First-principles data

LAK on r2SCAN geometries gives an O atom (bonded to 2 In, 1 Ga and 1 Zn; 3.29 Å from the defect) at interstitial H (charge -1; as H on metal; nearest metals In at 1.8 Å, In at 1.9 Å, Ga at 3.1 Å, Ga at 3.2 Å and Zn at 3.4 Å) in InGaZnO4 in the amorphous state (remark: such values missed their lab check; a learned potential made the glass; usually not the lowest form at this charge; includes a lasting rearrangement of the glass) a quadrupole coupling C_Q of ¹⁷O of 1.92 MHz.